formula  space group  system  theory  work function [eV]
orthorhombic PdSeS  #29  (010) surface, 17.1 Å thick film  r2SCAN  4.4